Computed values

MgAl2O3(TeO3) in R-3 by r2SCAN+rVV10 -> enthalpy of formation -2.55 eV per atom
Ac2CuGa in Fm-3m, cubic by r²SCAN -> volumetric mass density 8.40 g cm⁻³, cohesive energy per atom 3.74 eV per atom, density of states at the Fermi level 0.738 per eV per atom
monoclinic gallium(III) sulfide by r2SCAN+D4 -> magnetic moment 0.00 μB/atom
RbNiO2 in Ima2, orthorhombic by r2SCAN+U -> enthalpy of formation -1.17 eV per atom
Ni2As in Cmc21, orthorhombic by r²SCAN -> K0 168 GPa
Li7Si2O6(AsO4) in C2, monoclinic by HSE -> theoretical energy gap 6.63 eV
PtSnI6 in R3, rhombohedral, gap: HSE06, wavelength: 589, thickness: 500 by r2SCAN+rVV10 with independent particles and HSE06's gap, where absorption reaches 1 per μm (remark: by direct transitions alone, 0.27 eV above the indirect gap) -> optical absorption edge taken at α = 1 μm⁻¹ 1.30 eV
Li2TiTeO6 in Pnn2 by r²SCAN -> volumetric mass density 4.54 g cm⁻³, decomposition energy (negative if stable) -15 meV per atom, cohesive energy per atom 4.90 eV per atom
Ca3La3CoBi2 in P-62m, hexagonal by r²SCAN -> average volume per atom 31.1 Å³ per atom
CrVO3 in P21/c, monoclinic by r2SCAN+U -> highest magnetic moment on any atom 2.39 μB, magnetic polarization J 0.00 T, energy gain of the FM state over the most stable alternative spin configuration -29 meV per magnetic atom
TiNi4Si in Cmmm, orthorhombic by r²SCAN -> K0 208 GPa
ZnMnF4 in P21/c, monoclinic by r2SCAN+U -> highest magnetic moment on any atom 4.24 μB, magnetic polarization J 0.00 T, energy gain of the FM state over the most stable alternative spin configuration -9 meV per magnetic atom
NH4PCl4 in P21 by r2SCAN+D4 -> magnetic moment 0.00 μB/atom
ThCoC in P42/mmc, tetragonal by r²SCAN -> volumetric mass density 10.10 g cm⁻³, cohesive energy per atom 6.40 eV per atom, density of states at the Fermi level 0.428 per eV per atom
BaFe2O2Se2 in C2/m, monoclinic by r²SCAN -> volumetric mass density 4.62 g cm⁻³, decomposition energy (negative if stable) 77 meV per atom, cohesive energy per atom 4.68 eV per atom
Ba2ZnO3 in Cmcm by r²SCAN -> magnetic moment 0.00 μB/atom
tetragonal antiperovskite Mn3GeN in I4/mcm, tetragonal by GGA-PBE -> magnetic moment 0.32 μB/atom [observed: saturation moment per atom 0.158 μB (T4 tetragonal, approximate, extrapolated to 0 K and infinite field)]
CsMnO4 (cesium permanganate) in I41/amd, tetragonal by r²SCAN -> volumetric mass density 3.64 g cm⁻³, decomposition energy (negative if stable) 3 meV per atom, cohesive energy per atom 4.14 eV per atom [observed: CsMnO4 (orthorhombic, Pnma): density 3.597 g/cm³]
LaHg2 in P6/mmm by r²SCAN -> G 24 GPa, Young's modulus 64 GPa
CsFeO2 in Ima2, orthorhombic by GGA-PBE -> average volume per atom 18.8 Å³ per atom
GdMo2BeB5 in P63/mmc, hexagonal by r²SCAN -> G 203 GPa, Young's modulus 473 GPa
NaLiMn2O6 in C2/c, monoclinic by r2SCAN+U (remark: the magnetic order is undecided) -> highest magnetic moment on any atom 1.54 μB, magnetic polarization J 0.39 T, energy gain of the FM state over the most stable alternative spin configuration 0.0 meV per magnetic atom
NiTi2S4 in Cm by HSE -> theoretical energy gap 0.21 eV
Au2BeZn2 in P-6m2, hexagonal by GGA-PBE -> volumetric mass density 11.32 g cm⁻³, decomposition energy (negative if stable) 70 meV per atom, cohesive energy per atom 2.53 eV per atom, density of states at the Fermi level 0.33 per eV per atom
RbLu2F7 in P-31c, trigonal by HSE -> theoretical energy gap 9.19 eV
YNi3Ga2 in P6/mmm by GGA-PBE -> magnetic moment 0.00 μB/atom
ZnZr(BO3)2 in R-3, rhombohedral by HSE -> enthalpy of formation -2.62 eV per atom
Eu3SnI2 in P-3m1 by r2SCAN+rVV10 -> enthalpy of formation -1.17 eV per atom
EuGdO2Cl in C2/m by GGA-PBE -> magnetic moment 0.00 μB/atom
KFeF3 (potassium iron(II) fluoride) in Cmmm, orthorhombic by r2SCAN+U -> volumetric mass density 3.61 g cm⁻³, decomposition energy (negative if stable) -21 meV per atom
CaCdO2 in P4/mmm, tetragonal by r²SCAN -> average volume per atom 13.4 Å³ per atom
LuHf2TaO8 in P2, monoclinic by r²SCAN -> electronic contribution to the dielectric constant from r2SCAN 4.49